Simulation summary

Sc5CuSe6S2 (R3m) was studied in HSE06, where its a equals 7.747 Å, its unit-cell edge length c equals 19.05 Å, its mass density equals 4.157 g/cm³, its mean NN distance equals 2.509 Å, its d_min(Sc–first shell) equals 2.458 Å and its largest Sc–ligand distance in the first coordination shell equals 2.749 Å.